First-principles data

Task: estimate the transition-state theory on optB88-vdW//r2SCAN+rVV10 result for the reaction N-H* + MoF6 → N-MoF5* + HF on (111) face of TiN with a complete NH adlayer in the bulk-continuation nitrogen sites (0.93 nm² cell, gas at 10 Pa) (remark: r2SCAN+rVV10 missed its lab check on sticking probabilities).
Answer: log10(k_rev/s⁻¹) at 250 °C -3.3 and log10 of the probability of reaction per gas-surface collision at 250 °C -3.9

Task: estimate the transition-state theory on optB88-vdW//r2SCAN+rVV10 result for the reaction [C4H10O3Si]H* + Hf(NMe2)4 → [C4H10O3Si]Hf(NMe2)3* + HNMe2 (Hf(NMe2)4 = tetrakis(dimethylamido)hafnium) at a full inhibitor layer of butyltrihydroxysilane (bound by Si(nBu)(OH)3 → SiC4H11O3* + ½ H2; 5.1 per nm²), less one molecule per cell, on clean Ru(0001) surface (1.57 nm² cell, gas at 10 Pa) (remark: not checked against measurements; a product has no bond to the surface, and might desorb; the reference layer relaxed to a lower form; with estimated vibrations).
Answer: log10(k_rev/s⁻¹) at 250 °C 4.3

Q: What does transition-state theory on rev-vdW-DF2//r2SCAN+rVV10 give for the reaction Mo(CO)6 → Mo(CO)5* + CO on amorphous HfO₂ with 6.7 × 10¹⁴ F atoms/cm² (1.19 nm² cell, gas at 10 Pa) (remark: this method missed its lab check on sticking probabilities; one patch of a glass that a learned potential made; the slab has a lower form)?
A: The log10(k_rev/s⁻¹) at 250 °C is 9.5 and the log10 of the probability of reaction per gas-surface collision at 250 °C is -12.7.